formula	space group	case	functional	formation energy [eV/atom]	experiment
rhombohedral Sc2BCl	R-3m	-	r²SCAN+rVV10	-1.17	-
tetragonal Gd2PbO2	I4/mmm	-	DFT-r2SCAN	-2.72	-
monoclinic LiKS2O7	P2	-	DFT-HSE06	-1.68	-
tetragonal FeSr2H5	I4/mmm	-	DFT-r2SCAN	-0.45	-
tetragonal AgK2Cl3F2	P4/mmm	-	DFT-r2SCAN	-1.65	-
orthorhombic K2NiO4	Immm	-	r²SCAN+U	-0.92	-
tetragonal NbZrSb	I4/mmm	-	DFT-r2SCAN	-0.63	-
hexagonal BeIr3Sr2	P63/mmc	-	DFT-r2SCAN	-0.20	-
tetragonal Ag2KPS4	I-42m	-	DFT-PBE	-0.49	-
tetragonal zirconium sesquioxide	P-4m2	-	DFT-PBE	-3.08	-
ScV2B4	Immm	-	DFT-r2SCAN	-0.82	-
trigonal PdFe2O6	P312	-	r²SCAN+U	-0.98	-
orthorhombic iron oxyhydroxide	P212121	-	DFT-PBE	-1.15	Fe2O3(H2O) (phase not stated): formation enthalpy -1118.8 kJ/mol, or -1.4494 eV/atom (298 K)
cubic ScNaCs2H6	Fm-3m	-	DFT-r2SCAN	-0.38	-
orthorhombic protactinium pentoxide	Pbam	-	DFT-r2SCAN	-3.81	-
hexagonal Cu2Li13N5	P6/mmm	-	DFT-r2SCAN	-0.43	-
Na8Cr7WO16	P2/m	-	r²SCAN+U	-2.21	-
tetragonal CrScH4	P4/mmm	ISPIN = 1	DFT-r2SCAN	-0.27	-
monoclinic Cu3RbI4	P2	-	r²SCAN+rVV10	-0.54	-
tetragonal CoZrGe	P4/nmm	ISPIN = 1	DFT-r2SCAN	-0.64	-
Zr3SnH	Pm-3m	-	DFT-r2SCAN	-0.50	-
rhombohedral KSbAs2O8	R-3	-	DFT-r2SCAN	-1.52	-
rhombohedral Cr2Mn2CuSe6	R-3	-	DFT-r2SCAN	-0.71	-
Li2PtH4	P4/mmm	-	DFT-r2SCAN	-0.49	-
monoclinic Ca2BN5	P2/m	-	DFT-r2SCAN	-0.79	-
Ca2Rh3O7	C2/m	-	DFT-r2SCAN	-1.71	-
monoclinic Ni5O12S2	C2/m	-	r²SCAN+U	-1.17	-
monoclinic Fe2ClF5	C2	-	r²SCAN+U	-2.30	-
Cs3NiO2(O2)	P21/m	-	r²SCAN+U	-1.16	-
tetragonal strontium ferrate(VI)	I41/a	-	r²SCAN+U	-1.65	-
tetragonal Cu2CsAs	I41/amd	-	DFT-HSE06	-0.24	-
tetragonal manganese ditelluride	I41/amd	-	DFT-r2SCAN	-0.22	MnTe2 (cubic, Pa-3): formation enthalpy -0.4263 eV/atom (298 K)